Computed values

CuAlTeS (space group I212121), temperature: 300 by DFT-r2SCAN -> lattice thermal conductivity in its best direction at 300 K by the Boltzmann equation in r2SCAN 4.10 W/(m K), mean lattice thermal conductivity with one isotope of each element at 300 K by the Boltzmann equation in r2SCAN 4.01 W/(m K), share of the heat-carrying phonons' scattering that is by four-phonon collisions at 300 K by the Boltzmann equation in r2SCAN 14.9 %, free path beyond which half of the heat is carried at 300 K by the Boltzmann equation in r2SCAN 104.3 nm, lattice thermal conductivity along a at 300 K by the Boltzmann equation in r2SCAN 3.93 W/(m K), lattice thermal conductivity along b at 300 K by the Boltzmann equation in r2SCAN 3.87 W/(m K)
Ca2Ga2S4Se (space group P-3m1, No. 164) by r²SCAN+rVV10 -> lattice thermal conductivity in its best direction at 300 K by the Boltzmann equation in r2SCAN 10.65 W/(m K)
AuK2P (space group Cmcm, No. 63) by DFT-r2SCAN -> lattice thermal conductivity in its best direction at 300 K by the Boltzmann equation in r2SCAN 1.33 W/(m K)
LiGaSe2 (space group Pna21) by DFT-r2SCAN -> lattice thermal conductivity in its best direction at 300 K by the Boltzmann equation in r2SCAN 8.50 W/(m K)
Mg2O5Te (space group Cmcm, No. 63), temperature: 300 by DFT-r2SCAN -> lattice thermal conductivity in its best direction at 300 K by the Boltzmann equation in r2SCAN 7.77 W/(m K), mean lattice thermal conductivity with one isotope of each element at 300 K by the Boltzmann equation in r2SCAN 7.08 W/(m K), share of the heat-carrying phonons' scattering that is by four-phonon collisions at 300 K by the Boltzmann equation in r2SCAN 11.7 %, free path beyond which half of the heat is carried at 300 K by the Boltzmann equation in r2SCAN 55.6 nm, lattice thermal conductivity along a at 300 K by the Boltzmann equation in r2SCAN 7.56 W/(m K), lattice thermal conductivity along b at 300 K by the Boltzmann equation in r2SCAN 5.78 W/(m K)
AgGaTeSe (space group Cc) by r²SCAN+rVV10 -> lattice thermal conductivity in its best direction at 300 K by the Boltzmann equation in r2SCAN 1.00 W/(m K)
scheelite-type CaO4W by DFT-r2SCAN -> lattice thermal conductivity in its best direction at 300 K by the Boltzmann equation in r2SCAN 2.92 W/(m K)
GaIn7O12 (space group C2/c, No. 15) by DFT-r2SCAN -> lattice thermal conductivity in its best direction at 300 K by the Boltzmann equation in r2SCAN 9.65 W/(m K), rise in the lattice thermal conductivity in r2SCAN at 300 K with one isotope of each element 0.09 %
dehydroxylated pyrophyllite (Al2Si4O11) (space group P-1) by r²SCAN+rVV10 -> lattice thermal conductivity in its best direction at 300 K by the Boltzmann equation in r2SCAN 12.13 W/(m K), rise in the lattice thermal conductivity in r2SCAN with dispersion forces at 300 K with one isotope of each element 0.27 %
CaCdO2 (space group P4/mmm, No. 123) by DFT-r2SCAN -> lattice thermal conductivity in its best direction at 300 K by the Boltzmann equation in r2SCAN 12.58 W/(m K), rise in the lattice thermal conductivity in r2SCAN at 300 K with one isotope of each element 1.3 %
Cd2HgMgS4 (space group I-42m, No. 121) by DFT-r2SCAN -> lattice thermal conductivity in its best direction at 300 K by the Boltzmann equation in r2SCAN 2.50 W/(m K)
KNaO5SmTa (space group P4/nmm, No. 129) by DFT-r2SCAN -> lattice thermal conductivity in its best direction at 300 K by the Boltzmann equation in r2SCAN 3.20 W/(m K)
AlO3Si (space group P-31m, No. 162) by DFT-r2SCAN -> lattice thermal conductivity in its best direction at 300 K by the Boltzmann equation in r2SCAN 68.68 W/(m K)
GeSe4Zn2 (space group I-42m, No. 121) by r²SCAN+rVV10 -> lattice thermal conductivity in its best direction at 300 K by the Boltzmann equation in r2SCAN 9.22 W/(m K)
CdCu2S3SeSi (space group Cm, No. 8) by DFT-r2SCAN -> lattice thermal conductivity in its best direction at 300 K by the Boltzmann equation in r2SCAN 4.51 W/(m K)
CdHgS2 (space group P3m1, No. 156) by DFT-r2SCAN -> lattice thermal conductivity in its best direction at 300 K by the Boltzmann equation in r2SCAN 2.04 W/(m K)
Ge2LiN3 (space group Cmc21, No. 36) by DFT-r2SCAN -> lattice thermal conductivity in its best direction at 300 K by the Boltzmann equation in r2SCAN 61.84 W/(m K)
cubic BP by DFT-r2SCAN -> lattice thermal conductivity in its best direction at 300 K by the Boltzmann equation in r2SCAN 470.26 W/(m K)
BaCaSn (space group Pnma, No. 62) by r²SCAN+rVV10 -> lattice thermal conductivity in its best direction at 300 K by the Boltzmann equation in r2SCAN 1.98 W/(m K)
MgCdSeS (space group Pca21), temperature: 300 by DFT-r2SCAN -> lattice thermal conductivity in its best direction at 300 K by the Boltzmann equation in r2SCAN 5.90 W/(m K), mean lattice thermal conductivity with one isotope of each element at 300 K by the Boltzmann equation in r2SCAN 5.01 W/(m K), share of the heat-carrying phonons' scattering that is by four-phonon collisions at 300 K by the Boltzmann equation in r2SCAN 14.0 %, free path beyond which half of the heat is carried at 300 K by the Boltzmann equation in r2SCAN 152.7 nm, lattice thermal conductivity along a at 300 K by the Boltzmann equation in r2SCAN 4.47 W/(m K), lattice thermal conductivity along b at 300 K by the Boltzmann equation in r2SCAN 4.31 W/(m K)
CaTe4Tm2 (space group P2/m, No. 10) by DFT-r2SCAN -> lattice thermal conductivity in its best direction at 300 K by the Boltzmann equation in r2SCAN 3.66 W/(m K)
AgNa2Sb (space group Cmcm, No. 63) by DFT-r2SCAN -> lattice thermal conductivity in its best direction at 300 K by the Boltzmann equation in r2SCAN 1.64 W/(m K)
BaMg2Sb2 (space group P-3m1, No. 164) by r²SCAN+rVV10 -> lattice thermal conductivity in its best direction at 300 K by the Boltzmann equation in r2SCAN 7.66 W/(m K)
AsCuGeTe (space group Pca21, No. 29), temperature: 300 by r²SCAN+rVV10 (remark: without scattering by electrons) -> lattice thermal conductivity in its best direction at 300 K by the Boltzmann equation in r2SCAN 7.43 W/(m K), mean lattice thermal conductivity with one isotope of each element at 300 K by the Boltzmann equation in r2SCAN 7.39 W/(m K), lattice thermal conductivity along a at 300 K by the Boltzmann equation in r2SCAN 6.94 W/(m K), lattice thermal conductivity along b at 300 K by the Boltzmann equation in r2SCAN 7.43 W/(m K), lattice thermal conductivity along c at 300 K by the Boltzmann equation in r2SCAN 7.40 W/(m K)
InPSZn (space group R3m, No. 160) by DFT-r2SCAN -> lattice thermal conductivity in its best direction at 300 K by the Boltzmann equation in r2SCAN 15.18 W/(m K), rise in the lattice thermal conductivity in r2SCAN at 300 K with one isotope of each element 1.52 %
Mg2O3Zn (space group Immm, No. 71), temperature: 300 by DFT-r2SCAN -> lattice thermal conductivity in its best direction at 300 K by the Boltzmann equation in r2SCAN 19.74 W/(m K), mean lattice thermal conductivity with one isotope of each element at 300 K by the Boltzmann equation in r2SCAN 17.77 W/(m K), share of the heat-carrying phonons' scattering that is by four-phonon collisions at 300 K by the Boltzmann equation in r2SCAN 10.4 %, free path beyond which half of the heat is carried at 300 K by the Boltzmann equation in r2SCAN 228.5 nm, lattice thermal conductivity along a at 300 K by the Boltzmann equation in r2SCAN 19.74 W/(m K), lattice thermal conductivity along b at 300 K by the Boltzmann equation in r2SCAN 16.49 W/(m K)
AsPSiZn (space group Cc, No. 9), temperature: 300 by DFT-r2SCAN -> lattice thermal conductivity in its best direction at 300 K by the Boltzmann equation in r2SCAN 24.55 W/(m K), mean lattice thermal conductivity with one isotope of each element at 300 K by the Boltzmann equation in r2SCAN 23.90 W/(m K), share of the heat-carrying phonons' scattering that is by four-phonon collisions at 300 K by the Boltzmann equation in r2SCAN 6.2 %, free path beyond which half of the heat is carried at 300 K by the Boltzmann equation in r2SCAN 429.6 nm, lattice thermal conductivity along a at 300 K by the Boltzmann equation in r2SCAN 23.51 W/(m K), lattice thermal conductivity along b at 300 K by the Boltzmann equation in r2SCAN 21.72 W/(m K)
corundum-type Mg4Nb2O9 by DFT-r2SCAN -> lattice thermal conductivity in its best direction at 300 K by the Boltzmann equation in r2SCAN 7.99 W/(m K)
CaO4Sc2 (space group Pnma, No. 62) by DFT-r2SCAN -> lattice thermal conductivity in its best direction at 300 K by the Boltzmann equation in r2SCAN 11.16 W/(m K)
Be3MgTe4 (space group P-43m, No. 215) by DFT-r2SCAN -> lattice thermal conductivity in its best direction at 300 K by the Boltzmann equation in r2SCAN 19.55 W/(m K), rise in the lattice thermal conductivity in r2SCAN at 300 K with one isotope of each element 13.1 %
GaInN2 (space group I-42d, No. 122) by DFT-r2SCAN -> lattice thermal conductivity in its best direction at 300 K by the Boltzmann equation in r2SCAN 64.20 W/(m K)
spinel Sn3N4 (space group Fd-3m) by DFT-r2SCAN -> lattice thermal conductivity in its best direction at 300 K by the Boltzmann equation in r2SCAN 43.28 W/(m K)